Relaxed structures from a DFT study of Al(CH3)3 adsorbed on Al-terminated RuAl(100) precovered with 1.9 PF3 per nm²

They can include metastable forms and reference structures, such as a clean host or a free molecule. Learned potentials proposed many of the starting structures, and made any amorphous part.

A slab (Al49C3F6H9P2Ru36), relaxed in rev-vdW-DF2 with the first 48 atoms held:
105
Lattice="10.7907 0 0 -4.1503 9.9606 0 0 0 27.5" pbc="T T F"
Al 0 0 6
Al 4.15 0.83 6
Al 8.3 1.66 6
Al 1.66 2.49 6
Al 5.81 3.32 6
Al -0.83 4.15 6
Al 3.32 4.98 6
Al 7.471 5.81 6
Al 0.83 6.64 6
Al 4.98 7.471 6
Al -1.66 8.3 6
Al 2.49 9.131 6
Ru 2.075 0.415 7.496
Ru 6.225 1.245 7.496
Ru -0.415 2.075 7.496
Ru 3.735 2.905 7.496
Ru 7.886 3.735 7.496
Ru 1.245 4.565 7.496
Ru 5.395 5.395 7.496
Ru -1.245 6.225 7.496
Ru 2.905 7.056 7.496
Ru 7.055 7.886 7.496
Ru 0.415 8.716 7.496
Ru 4.565 9.546 7.496
Al 0 0 8.993
Al 4.15 0.83 8.993
Al 8.3 1.66 8.993
Al 1.66 2.49 8.993
Al 5.81 3.32 8.993
Al -0.83 4.15 8.993
Al 3.32 4.98 8.993
Al 7.471 5.81 8.993
Al 0.83 6.64 8.993
Al 4.98 7.471 8.993
Al -1.66 8.3 8.993
Al 2.49 9.131 8.993
Ru 2.075 0.415 10.489
Ru 6.225 1.245 10.489
Ru -0.415 2.075 10.489
Ru 3.735 2.905 10.489
Ru 7.886 3.735 10.489
Ru 1.245 4.565 10.489
Ru 5.395 5.395 10.489
Ru -1.245 6.225 10.489
Ru 2.905 7.056 10.489
Ru 7.055 7.886 10.489
Ru 0.415 8.716 10.489
Ru 4.565 9.546 10.489
Al -0.005 0.017 11.961
Al 4.161 0.849 11.979
Al 8.319 1.66 11.961
Al 1.672 2.552 12.034
Al 5.781 3.32 11.973
Al -0.776 4.184 12.033
Al 3.275 4.956 12.04
Al 7.481 5.828 11.978
Al 0.825 6.588 12.037
Al 4.968 7.451 11.96
Al -1.65 8.276 11.973
Al 2.477 9.112 11.959
Ru 2.086 0.416 13.426
Ru 7.882 3.745 13.422
Ru 6.241 1.262 13.478
Ru -0.402 2.092 13.531
Ru 5.403 5.379 13.506
Ru 2.871 7.011 13.543
Ru 7.067 7.906 13.477
Ru 0.396 8.718 13.501
Ru 4.561 9.538 13.457
Ru 3.757 2.906 13.592
Ru -1.253 6.246 13.587
Ru 1.228 4.532 13.981
Al 4.981 7.478 14.724
Al 2.498 9.133 14.726
Al 8.311 1.595 14.827
Al 6.577 9.944 14.825
Al 4.256 0.835 14.891
Al 5.92 3.324 14.899
Al 7.434 5.909 14.886
Al -1.698 8.4 14.905
Al 1.707 2.286 14.972
Al -1.034 4.113 14.961
Al 3.473 4.982 15.017
Al 0.764 6.773 15.004
F 8.223 1.723 16.64
Al 1.403 4.801 16.606
F -4.059 9.903 16.641
P 2.047 0.288 16.746
F 4.193 0.711 16.665
P 7.795 3.679 16.746
F 7.377 5.798 16.665
H 0.688 7.815 17.004
H 4.433 4.561 17.156
C 3.494 5.143 17.189
C 0.694 6.729 17.217
H 3.761 6.194 17.376
H -0.314 6.495 17.598
H -0.145 2.965 17.716
C 0.697 3.606 18.02
H 3.045 4.767 18.129
H 1.399 6.671 18.066
F 2.023 0.189 18.368
H 1.488 2.933 18.39
F 7.741 3.63 18.369
H 0.35 4.207 18.878

A slab (Al49C3F6H9P2Ru36), relaxed in rev-vdW-DF2 with the first 48 atoms held:
105
Lattice="10.7907 0 0 -4.1503 9.9606 0 0 0 27.5" pbc="T T F"
Al 0 0 6
Al 4.15 0.83 6
Al 8.3 1.66 6
Al 1.66 2.49 6
Al 5.81 3.32 6
Al -0.83 4.15 6
Al 3.32 4.98 6
Al 7.471 5.81 6
Al 0.83 6.64 6
Al 4.98 7.471 6
Al -1.66 8.3 6
Al 2.49 9.131 6
Ru 2.075 0.415 7.496
Ru 6.225 1.245 7.496
Ru -0.415 2.075 7.496
Ru 3.735 2.905 7.496
Ru 7.886 3.735 7.496
Ru 1.245 4.565 7.496
Ru 5.395 5.395 7.496
Ru -1.245 6.225 7.496
Ru 2.905 7.056 7.496
Ru 7.055 7.886 7.496
Ru 0.415 8.716 7.496
Ru 4.565 9.546 7.496
Al 0 0 8.993
Al 4.15 0.83 8.993
Al 8.3 1.66 8.993
Al 1.66 2.49 8.993
Al 5.81 3.32 8.993
Al -0.83 4.15 8.993
Al 3.32 4.98 8.993
Al 7.471 5.81 8.993
Al 0.83 6.64 8.993
Al 4.98 7.471 8.993
Al -1.66 8.3 8.993
Al 2.49 9.131 8.993
Ru 2.075 0.415 10.489
Ru 6.225 1.245 10.489
Ru -0.415 2.075 10.489
Ru 3.735 2.905 10.489
Ru 7.886 3.735 10.489
Ru 1.245 4.565 10.489
Ru 5.395 5.395 10.489
Ru -1.245 6.225 10.489
Ru 2.905 7.056 10.489
Ru 7.055 7.886 10.489
Ru 0.415 8.716 10.489
Ru 4.565 9.546 10.489
Al 0.013 0.018 11.981
Al 4.141 0.829 11.981
Al 8.307 1.644 11.963
Al 1.646 2.511 12.003
Al 5.79 3.33 11.966
Al -0.789 4.161 11.985
Al 3.29 4.975 12.015
Al 7.478 5.801 11.965
Al 0.853 6.631 12.028
Al 4.956 7.478 11.975
Al -1.642 8.306 11.979
Al 2.478 9.095 11.998
Ru 6.222 1.229 13.444
Ru 7.058 7.889 13.437
Ru 2.109 0.393 13.543
Ru -0.452 2.063 13.521
Ru 3.739 2.904 13.529
Ru 7.876 3.705 13.459
Ru 5.406 5.426 13.501
Ru -1.246 6.245 13.502
Ru 4.569 9.551 13.512
Ru 2.927 7.042 13.566
Ru 0.385 8.74 13.58
Ru 1.262 4.592 13.796
Al 1.666 2.406 14.785
Al 5.822 3.366 14.805
Al -0.93 4.126 14.762
Al 7.49 5.744 14.839
Al -0.022 0.051 14.873
Al 4.254 0.866 14.938
Al 8.202 1.633 14.92
Al 5.078 7.506 14.882
Al -1.772 8.276 14.94
Al 2.531 9.07 14.886
Al 3.462 5.009 14.957
Al 0.769 6.758 14.951
Al 1.386 4.78 16.519
F 5.931 3.263 16.626
F 7.555 5.842 16.635
F 2.565 9.136 16.669
F -4.065 9.924 16.668
P 6.313 1.313 16.77
P 7.165 7.892 16.768
H 4.427 4.845 16.967
H 0.759 7.69 17.052
C 3.373 5.098 17.172
C 0.574 6.608 17.175
H -0.499 6.467 17.378
H 0.852 2.405 17.584
H -0.582 3.427 17.597
H 3.38 6.13 17.553
C 0.518 3.45 17.707
H 3.16 4.412 18.015
H 1.111 6.41 18.122
F 6.444 1.409 18.39
F 7.393 7.918 18.381
H 0.723 3.73 18.756

A slab (Al49C3F6H9P2Ru36), relaxed in rev-vdW-DF2 with the first 48 atoms held:
105
Lattice="10.7907 0 0 -4.1503 9.9606 0 0 0 27.5" pbc="T T F"
Al 0 0 6
Al 4.15 0.83 6
Al 8.3 1.66 6
Al 1.66 2.49 6
Al 5.81 3.32 6
Al -0.83 4.15 6
Al 3.32 4.98 6
Al 7.471 5.81 6
Al 0.83 6.64 6
Al 4.98 7.471 6
Al -1.66 8.3 6
Al 2.49 9.131 6
Ru 2.075 0.415 7.496
Ru 6.225 1.245 7.496
Ru -0.415 2.075 7.496
Ru 3.735 2.905 7.496
Ru 7.886 3.735 7.496
Ru 1.245 4.565 7.496
Ru 5.395 5.395 7.496
Ru -1.245 6.225 7.496
Ru 2.905 7.056 7.496
Ru 7.055 7.886 7.496
Ru 0.415 8.716 7.496
Ru 4.565 9.546 7.496
Al 0 0 8.993
Al 4.15 0.83 8.993
Al 8.3 1.66 8.993
Al 1.66 2.49 8.993
Al 5.81 3.32 8.993
Al -0.83 4.15 8.993
Al 3.32 4.98 8.993
Al 7.471 5.81 8.993
Al 0.83 6.64 8.993
Al 4.98 7.471 8.993
Al -1.66 8.3 8.993
Al 2.49 9.131 8.993
Ru 2.075 0.415 10.489
Ru 6.225 1.245 10.489
Ru -0.415 2.075 10.489
Ru 3.735 2.905 10.489
Ru 7.886 3.735 10.489
Ru 1.245 4.565 10.489
Ru 5.395 5.395 10.489
Ru -1.245 6.225 10.489
Ru 2.905 7.056 10.489
Ru 7.055 7.886 10.489
Ru 0.415 8.716 10.489
Ru 4.565 9.546 10.489
Al 4.152 0.816 11.957
Al 8.314 1.699 11.976
Al 1.644 2.505 11.972
Al 5.841 3.348 11.976
Al -0.853 4.185 12.045
Al 3.321 4.971 11.976
Al 7.511 5.803 12.046
Al 0.798 6.611 12.002
Al 5 7.461 11.972
Al -1.675 8.26 12.002
Al 2.476 9.127 11.958
Al 6.631 9.957 11.977
Ru 2.067 0.403 13.44
Ru 6.23 1.252 13.449
Ru 2.898 7.043 13.44
Ru -0.396 2.085 13.516
Ru 3.712 2.885 13.47
Ru 5.397 5.417 13.517
Ru 0.404 8.699 13.511
Ru 4.555 9.516 13.471
Ru 1.271 4.551 13.568
Ru 7.032 7.903 13.571
Ru -1.214 6.272 13.674
Ru 7.918 3.784 13.801
Al 8.305 1.575 14.74
Al 5.731 3.291 14.739
Al 4.213 0.836 14.812
Al 2.472 9.191 14.812
Al 1.695 2.374 14.905
Al 3.352 4.893 14.895
Al 0.952 6.671 14.947
Al 4.86 7.458 14.905
Al -1.678 8.425 14.945
Al 6.548 9.957 14.896
Al -0.676 4.156 14.986
Al 7.417 5.952 14.989
Al 8.026 3.939 16.522
F 4.063 0.847 16.636
F 2.53 9.055 16.636
F 10.737 0.048 16.666
F 3.372 4.947 16.665
P 2.137 0.481 16.761
P 2.927 7.134 16.76
H 0.251 4.363 17.01
H 7.282 6.88 17.031
C -0.754 3.938 17.2
C 7.246 5.788 17.206
H -0.586 2.896 17.518
H 6.21 5.56 17.504
H 7.533 1.585 17.589
H 6.062 2.559 17.6
C 7.159 2.617 17.712
H -1.07 4.517 18.086
H 7.885 5.69 18.103
F 2.189 0.561 18.386
F 2.952 7.207 18.386
H 7.358 2.905 18.759

A slab (Al49C3F6H9P2Ru36), relaxed in rev-vdW-DF2 with the first 48 atoms held:
105
Lattice="10.7907 0 0 -4.1503 9.9606 0 0 0 27.5" pbc="T T F"
Al 0 0 6
Al 4.15 0.83 6
Al 8.3 1.66 6
Al 1.66 2.49 6
Al 5.81 3.32 6
Al -0.83 4.15 6
Al 3.32 4.98 6
Al 7.471 5.81 6
Al 0.83 6.64 6
Al 4.98 7.471 6
Al -1.66 8.3 6
Al 2.49 9.131 6
Ru 2.075 0.415 7.496
Ru 6.225 1.245 7.496
Ru -0.415 2.075 7.496
Ru 3.735 2.905 7.496
Ru 7.886 3.735 7.496
Ru 1.245 4.565 7.496
Ru 5.395 5.395 7.496
Ru -1.245 6.225 7.496
Ru 2.905 7.056 7.496
Ru 7.055 7.886 7.496
Ru 0.415 8.716 7.496
Ru 4.565 9.546 7.496
Al 0 0 8.993
Al 4.15 0.83 8.993
Al 8.3 1.66 8.993
Al 1.66 2.49 8.993
Al 5.81 3.32 8.993
Al -0.83 4.15 8.993
Al 3.32 4.98 8.993
Al 7.471 5.81 8.993
Al 0.83 6.64 8.993
Al 4.98 7.471 8.993
Al -1.66 8.3 8.993
Al 2.49 9.131 8.993
Ru 2.075 0.415 10.489
Ru 6.225 1.245 10.489
Ru -0.415 2.075 10.489
Ru 3.735 2.905 10.489
Ru 7.886 3.735 10.489
Ru 1.245 4.565 10.489
Ru 5.395 5.395 10.489
Ru -1.245 6.225 10.489
Ru 2.905 7.056 10.489
Ru 7.055 7.886 10.489
Ru 0.415 8.716 10.489
Ru 4.565 9.546 10.489
Al 4.147 0.809 11.968
Al 8.297 1.624 11.975
Al 1.652 2.497 11.967
Al 5.822 3.331 11.965
Al -0.812 4.141 11.962
Al 3.334 5.012 11.996
Al 7.456 5.834 11.975
Al 0.856 6.667 11.991
Al 4.948 7.483 12.042
Al -1.673 8.312 11.985
Al 2.519 9.101 12.019
Al 6.615 9.933 12.005
Ru 3.75 2.907 13.434
Ru -1.229 6.228 13.441
Ru 2.085 0.434 13.508
Ru 6.196 1.252 13.489
Ru -0.416 2.049 13.481
Ru 7.899 3.772 13.466
Ru 1.255 4.591 13.506
Ru 5.423 5.38 13.545
Ru 7.047 7.883 13.55
Ru 0.386 8.724 13.548
Ru 2.873 6.998 13.647
Ru 4.568 9.5 13.795
Al 8.271 1.74 14.727
Al 1.615 2.507 14.805
Al -0.809 4.077 14.82
Al 2.379 9.14 14.821
Al 0.099 0.043 14.931
Al 4.121 0.937 14.907
Al 5.904 3.34 14.884
Al 3.35 4.848 14.937
Al 7.591 5.836 14.894
Al -1.684 8.369 14.887
Al 0.716 6.613 14.965
Al 5.012 7.307 14.976
Al 4.752 9.364 16.521
F 1.77 2.586 16.632
F -0.851 4.207 16.64
F 5.88 3.351 16.654
F -1.639 8.313 16.663
P 3.686 2.936 16.761
P -1.222 6.152 16.763
H 0.992 0.228 16.953
H 5.278 6.341 16.967
C -0.091 0.223 17.175
C 4.869 7.346 17.188
H -0.338 1.251 17.484
H 2.332 9.68 17.544
H 7.371 1.242 17.617
H 3.854 7.169 17.576
C 7.491 0.148 17.699
H 5.511 7.665 18.028
H 6.535 9.541 18.074
F 3.594 3.026 18.384
F -1.171 6.106 18.39
H 3.609 9.883 18.747

A slab (Al49C3F6H9P2Ru36), relaxed in rev-vdW-DF2 with the first 48 atoms held:
105
Lattice="10.7907 0 0 -4.1503 9.9606 0 0 0 27.5" pbc="T T F"
Al 0 0 6
Al 4.15 0.83 6
Al 8.3 1.66 6
Al 1.66 2.49 6
Al 5.81 3.32 6
Al -0.83 4.15 6
Al 3.32 4.98 6
Al 7.471 5.81 6
Al 0.83 6.64 6
Al 4.98 7.471 6
Al -1.66 8.3 6
Al 2.49 9.131 6
Ru 2.075 0.415 7.496
Ru 6.225 1.245 7.496
Ru -0.415 2.075 7.496
Ru 3.735 2.905 7.496
Ru 7.886 3.735 7.496
Ru 1.245 4.565 7.496
Ru 5.395 5.395 7.496
Ru -1.245 6.225 7.496
Ru 2.905 7.056 7.496
Ru 7.055 7.886 7.496
Ru 0.415 8.716 7.496
Ru 4.565 9.546 7.496
Al 0 0 8.993
Al 4.15 0.83 8.993
Al 8.3 1.66 8.993
Al 1.66 2.49 8.993
Al 5.81 3.32 8.993
Al -0.83 4.15 8.993
Al 3.32 4.98 8.993
Al 7.471 5.81 8.993
Al 0.83 6.64 8.993
Al 4.98 7.471 8.993
Al -1.66 8.3 8.993
Al 2.49 9.131 8.993
Ru 2.075 0.415 10.489
Ru 6.225 1.245 10.489
Ru -0.415 2.075 10.489
Ru 3.735 2.905 10.489
Ru 7.886 3.735 10.489
Ru 1.245 4.565 10.489
Ru 5.395 5.395 10.489
Ru -1.245 6.225 10.489
Ru 2.905 7.056 10.489
Ru 7.055 7.886 10.489
Ru 0.415 8.716 10.489
Ru 4.565 9.546 10.489
Al 10.779 0.003 11.965
Al 4.161 0.849 11.981
Al 8.295 1.702 11.985
Al 1.658 2.509 11.979
Al 5.835 3.315 12.003
Al -0.847 4.168 12.028
Al 3.323 4.971 11.981
Al 7.477 5.781 12.015
Al 0.802 6.616 11.998
Al 4.997 7.456 11.967
Al -1.644 8.281 11.975
Al 2.473 9.13 11.963
Ru 2.077 0.418 13.437
Ru 2.892 7.046 13.444
Ru 6.228 1.206 13.521
Ru -0.397 2.081 13.502
Ru 3.702 2.928 13.542
Ru 5.393 5.398 13.529
Ru 7.08 7.907 13.501
Ru 0.42 8.721 13.512
Ru 4.541 9.525 13.459
Ru 1.279 4.547 13.579
Ru -1.265 6.24 13.566
Ru 7.904 3.761 13.796
Al 8.316 1.558 14.762
Al 5.731 3.293 14.784
Al 5.018 7.499 14.806
Al 6.572 9.953 14.84
Al 4.206 0.83 14.873
Al 1.681 2.378 14.94
Al 3.313 5.09 14.937
Al 0.758 6.655 14.886
Al -1.665 8.404 14.88
Al 2.503 9.029 14.921
Al -0.697 4.139 14.951
Al 7.443 5.952 14.957
Al 8.031 3.948 16.519
F -0.005 0.096 16.636
F 4.882 7.559 16.626
F 4.083 0.9 16.668
F 0.806 6.713 16.669
P 2.04 0.527 16.77
P 2.934 7.163 16.77
H 6.924 6.781 16.965
H 0.168 4.488 17.053
C -0.76 3.901 17.173
C 7.56 5.903 17.173
H -0.478 2.856 17.377
H 7.531 1.608 17.589
H 6.042 2.549 17.586
H -2.281 6.305 17.557
C 7.137 2.634 17.705
H 7.005 5.447 18.015
H -1.151 4.321 18.12
F 1.976 0.763 18.38
F 2.973 7.322 18.39
H 7.323 2.926 18.754

A slab (Al49C3F6H9P2Ru36), relaxed in rev-vdW-DF2 with the first 48 atoms held:
105
Lattice="10.7907 0 0 -4.1503 9.9606 0 0 0 27.5" pbc="T T F"
Al 0 0 6
Al 4.15 0.83 6
Al 8.3 1.66 6
Al 1.66 2.49 6
Al 5.81 3.32 6
Al -0.83 4.15 6
Al 3.32 4.98 6
Al 7.471 5.81 6
Al 0.83 6.64 6
Al 4.98 7.471 6
Al -1.66 8.3 6
Al 2.49 9.131 6
Ru 2.075 0.415 7.496
Ru 6.225 1.245 7.496
Ru -0.415 2.075 7.496
Ru 3.735 2.905 7.496
Ru 7.886 3.735 7.496
Ru 1.245 4.565 7.496
Ru 5.395 5.395 7.496
Ru -1.245 6.225 7.496
Ru 2.905 7.056 7.496
Ru 7.055 7.886 7.496
Ru 0.415 8.716 7.496
Ru 4.565 9.546 7.496
Al 0 0 8.993
Al 4.15 0.83 8.993
Al 8.3 1.66 8.993
Al 1.66 2.49 8.993
Al 5.81 3.32 8.993
Al -0.83 4.15 8.993
Al 3.32 4.98 8.993
Al 7.471 5.81 8.993
Al 0.83 6.64 8.993
Al 4.98 7.471 8.993
Al -1.66 8.3 8.993
Al 2.49 9.131 8.993
Ru 2.075 0.415 10.489
Ru 6.225 1.245 10.489
Ru -0.415 2.075 10.489
Ru 3.735 2.905 10.489
Ru 7.886 3.735 10.489
Ru 1.245 4.565 10.489
Ru 5.395 5.395 10.489
Ru -1.245 6.225 10.489
Ru 2.905 7.056 10.489
Ru 7.055 7.886 10.489
Ru 0.415 8.716 10.489
Ru 4.565 9.546 10.489
Al 4.164 0.869 11.976
Al 8.284 1.675 11.972
Al 1.691 2.518 11.976
Al 5.788 3.355 12.045
Al -0.83 4.141 11.977
Al 3.361 4.973 12.045
Al 7.439 5.781 12.002
Al 0.85 6.631 11.972
Al 4.966 7.43 12.002
Al -1.674 8.296 11.958
Al 2.481 9.127 11.977
Al 6.642 9.946 11.958
Ru 2.08 0.422 13.449
Ru -1.252 6.213 13.44
Ru 4.557 9.534 13.44
Ru 6.245 1.255 13.516
Ru -0.439 2.055 13.47
Ru 1.247 4.587 13.516
Ru 7.045 7.869 13.511
Ru 0.405 8.686 13.47
Ru 7.911 3.72 13.57
Ru 2.882 7.073 13.57
Ru 5.426 5.441 13.673
Ru 3.768 2.954 13.801
Al 4.155 0.745 14.739
Al 1.58 2.462 14.739
Al 0.062 0.007 14.812
Al -1.678 8.361 14.812
Al 8.336 1.544 14.907
Al -0.798 4.064 14.896
Al 7.592 5.841 14.943
Al 0.71 6.628 14.907
Al 4.962 7.594 14.944
Al 2.397 9.127 14.895
Al 5.963 3.325 14.987
Al 3.266 5.122 14.987
Al 3.873 3.11 16.522
F 10.704 0.021 16.635
F -1.607 8.228 16.635
F -0.761 4.119 16.666
F 2.435 9.182 16.666
P -1.202 6.309 16.762
P 4.625 9.616 16.762
H 6.879 3.554 17.024
H 3.113 6.052 17.022
C 5.882 3.106 17.202
C 3.094 4.96 17.203
H 6.065 2.062 17.505
H 2.063 4.721 17.51
H 3.366 0.759 17.592
H 1.899 1.739 17.592
C 2.995 1.793 17.71
H 5.549 3.664 18.096
H 3.74 4.877 18.096
F -1.137 6.391 18.386
F 4.677 9.707 18.386
H 3.189 2.082 18.758

A slab (Al49C3F6H9P2Ru36), relaxed in rev-vdW-DF2 with the first 48 atoms held:
105
Lattice="10.7907 0 0 -4.1503 9.9606 0 0 0 32.5" pbc="T T F"
Al 0 0 6
Al 4.15 0.83 6
Al 8.3 1.66 6
Al 1.66 2.49 6
Al 5.81 3.32 6
Al -0.83 4.15 6
Al 3.32 4.98 6
Al 7.471 5.81 6
Al 0.83 6.64 6
Al 4.98 7.471 6
Al -1.66 8.3 6
Al 2.49 9.131 6
Ru 2.075 0.415 7.496
Ru 6.225 1.245 7.496
Ru -0.415 2.075 7.496
Ru 3.735 2.905 7.496
Ru 7.886 3.735 7.496
Ru 1.245 4.565 7.496
Ru 5.395 5.395 7.496
Ru -1.245 6.225 7.496
Ru 2.905 7.056 7.496
Ru 7.055 7.886 7.496
Ru 0.415 8.716 7.496
Ru 4.565 9.546 7.496
Al 0 0 8.993
Al 4.15 0.83 8.993
Al 8.3 1.66 8.993
Al 1.66 2.49 8.993
Al 5.81 3.32 8.993
Al -0.83 4.15 8.993
Al 3.32 4.98 8.993
Al 7.471 5.81 8.993
Al 0.83 6.64 8.993
Al 4.98 7.471 8.993
Al -1.66 8.3 8.993
Al 2.49 9.131 8.993
Ru 2.075 0.415 10.489
Ru 6.225 1.245 10.489
Ru -0.415 2.075 10.489
Ru 3.735 2.905 10.489
Ru 7.886 3.735 10.489
Ru 1.245 4.565 10.489
Ru 5.395 5.395 10.489
Ru -1.245 6.225 10.489
Ru 2.905 7.056 10.489
Ru 7.055 7.886 10.489
Ru 0.415 8.716 10.489
Ru 4.565 9.546 10.489
Al 4.165 0.848 11.988
Al 8.289 1.675 11.98
Al 1.673 2.504 11.988
Al 5.8 3.296 12.002
Al -0.82 4.174 12.002
Al 3.308 4.967 11.988
Al 7.482 5.795 11.98
Al 0.815 6.623 11.987
Al 4.973 7.484 11.976
Al -1.659 8.301 11.973
Al 2.489 9.131 11.973
Al -4.143 9.947 11.976
Ru 2.07 0.435 13.517
Ru -0.408 2.085 13.454
Ru 5.388 5.387 13.454
Ru 2.91 7.037 13.516
Ru 7.048 7.853 13.507
Ru 0.415 8.716 13.519
Ru 4.572 9.579 13.507
Ru 6.261 1.247 13.559
Ru 3.702 2.922 13.584
Ru 7.885 3.735 13.551
Ru 1.278 4.55 13.585
Ru -1.28 6.224 13.559
Al 4.146 0.837 14.792
Al 0.836 6.634 14.792
Al 4.964 7.541 14.847
Al -1.684 8.309 14.783
Al 2.515 9.124 14.784
Al 6.657 9.89 14.847
Al 8.416 1.686 14.937
Al 5.828 3.258 14.915
Al -0.847 4.212 14.91
Al 7.356 5.783 14.93
Al 1.558 2.465 14.975
Al 3.422 5.006 14.976
F 0.031 0.056 16.652
F 5.758 3.332 16.689
F -0.789 4.124 16.689
F 4.942 7.409 16.654
P -0.361 2.032 16.782
P 5.325 5.446 16.789
F -0.262 2.009 18.399
F 5.202 5.475 18.405
H 5.021 8.369 19.733
H 8.78 0.108 20.035
H 3.384 8.803 20.231
C 4.448 9.044 20.395
Al 4.997 8.78 22.268
H 0.233 0.619 22.355
H 4.683 6.334 22.95
C 10.473 0.013 23.091
H 3.152 7.183 23.146
C 4.239 7.285 23.293
H -3.733 9.422 23.699
H 9.977 0.719 23.78
H 4.432 7.355 24.374

A slab (Al48F6P2Ru36), relaxed in rev-vdW-DF2 with the first 48 atoms held:
92
Lattice="10.7907 0 0 -4.1503 9.9606 0 0 0 27.5" pbc="T T F"
Al 0 0 6
Al 4.15 0.83 6
Al 8.3 1.66 6
Al 1.66 2.49 6
Al 5.81 3.32 6
Al -0.83 4.15 6
Al 3.32 4.98 6
Al 7.471 5.81 6
Al 0.83 6.64 6
Al 4.98 7.471 6
Al -1.66 8.3 6
Al 2.49 9.131 6
Ru 2.075 0.415 7.496
Ru 6.225 1.245 7.496
Ru -0.415 2.075 7.496
Ru 3.735 2.905 7.496
Ru 7.886 3.735 7.496
Ru 1.245 4.565 7.496
Ru 5.395 5.395 7.496
Ru -1.245 6.225 7.496
Ru 2.905 7.056 7.496
Ru 7.055 7.886 7.496
Ru 0.415 8.716 7.496
Ru 4.565 9.546 7.496
Al 0 0 8.993
Al 4.15 0.83 8.993
Al 8.3 1.66 8.993
Al 1.66 2.49 8.993
Al 5.81 3.32 8.993
Al -0.83 4.15 8.993
Al 3.32 4.98 8.993
Al 7.471 5.81 8.993
Al 0.83 6.64 8.993
Al 4.98 7.471 8.993
Al -1.66 8.3 8.993
Al 2.49 9.131 8.993
Ru 2.075 0.415 10.489
Ru 6.225 1.245 10.489
Ru -0.415 2.075 10.489
Ru 3.735 2.905 10.489
Ru 7.886 3.735 10.489
Ru 1.245 4.565 10.489
Ru 5.395 5.395 10.489
Ru -1.245 6.225 10.489
Ru 2.905 7.056 10.489
Ru 7.055 7.886 10.489
Ru 0.415 8.716 10.489
Ru 4.565 9.546 10.489
Al 10.783 0.015 11.974
Al 4.161 0.842 11.985
Al 8.317 1.658 11.974
Al 1.676 2.519 12.005
Al 5.792 3.321 11.981
Al -0.809 4.176 12.005
Al 3.292 4.96 12.001
Al 7.477 5.824 11.985
Al 0.822 6.607 12.001
Al 4.982 7.455 11.964
Al -1.652 8.284 11.981
Al 2.475 9.127 11.964
Ru 2.082 0.421 13.452
Ru 6.24 1.27 13.502
Ru -0.4 2.097 13.54
Ru 7.889 3.744 13.452
Ru 5.405 5.378 13.52
Ru 2.891 7.035 13.52
Ru 7.073 7.908 13.501
Ru 0.395 8.718 13.52
Ru 4.556 9.532 13.481
Ru 3.758 2.894 13.584
Ru -1.264 6.242 13.584
Ru 1.206 4.507 13.669
Al 8.317 1.597 14.844
Al 3.341 4.962 14.822
Al 0.805 6.653 14.822
Al 4.991 7.472 14.755
Al 2.488 9.141 14.755
Al 6.576 9.951 14.843
Al 4.248 0.838 14.905
Al 5.921 3.336 14.938
Al 7.441 5.904 14.904
Al -1.688 8.409 14.938
Al 1.693 2.356 14.981
Al -0.967 4.129 14.981
F 4.159 0.78 16.677
F 8.259 1.727 16.65
F 7.423 5.798 16.677
F -4.071 9.947 16.65
P 2.04 0.368 16.771
P 7.857 3.687 16.77
F 2.005 0.335 18.388
F 7.844 3.644 18.388
